| formula | case | functional | remark | result |
|---|---|---|---|---|
| amorphous HfO$_2$ surface with an OH density of 6.7 nm⁻² | reaction Hf(NO3)4 → Hf(NO3)3* + NO3* at a full inhibitor layer of aniline (bound by aniline + OH* → C6H6N* + H2O; 4.2 per nm²), less one molecule per cell,, A = 1.19 nm² per cell | HSE06-D3(BJ)//r2SCAN+rVV10 | not checked against measurements; one patch of a glass that a learned potential made | ΔE, separated reactants → adsorbed products -0.38 eV |
| amorphous SiO$_2$ surface with an OH density of 4.1 nm⁻² | reaction O-H* + AlHMe2 → O-AlHMe* + CH4 (AlHMe2 = hydridodimethylaluminium), A = 1.45 nm² per cell | ωB97M-V//r2SCAN+rVV10 | not checked against measurements; one patch of a glass that a learned potential made; the gaseous product is hardly bound there; the slab has a lower form | ΔE, separated reactants → adsorbed products -2.10 eV |
| clean TiN (100) facet | reaction Hf(MeCp)2Me2 → Hf(MeCp)2Me* + Me* (Hf(MeCp)2Me2 = dimethylbis(methylcyclopentadienyl)hafnium), A = 1.78 nm² per cell | optB88-vdW//r2SCAN+rVV10 | r2SCAN+rVV10 missed its lab check on barriers; from a constrained structure, not a true saddle; its electronic state is in doubt | activation energy E$_a$ referenced to the adsorbed state 1.20 eV; transition-state energy relative to the separated reactants -0.01 eV |
| bare (0001) face of ruthenium | reaction CH3S* + H2 → MeSH + H* at a full inhibitor layer of methanethiol (bound by MeSH → CH3S* + ½ H2; 6.3 per nm²), 1.57 nm² supercell, gas pressure 10 Pa | transition-state theory on optB88-vdW//r2SCAN+rVV10 | r2SCAN+rVV10 missed its lab check on layers' densities and losses | Arrhenius activation energy of the surface reaction starting from the adsorbed state at 250 °C 0.83 eV; log10 of the surface reaction rate constant relative to the adsorbed state, k in s⁻¹, T = 250 °C 4.6; log10 k$_r$ (reverse reaction, k$_r$ in s⁻¹) at 250 °C 12.2; Arrhenius activation energy for product desorption into the gas phase at 250 °C 0.85 eV; log10 of the first-order rate constant for desorption of the gaseous product in s⁻¹ at 250 °C 9.0; lg of the reactive collision probability at the surface at 250 °C -13.2 |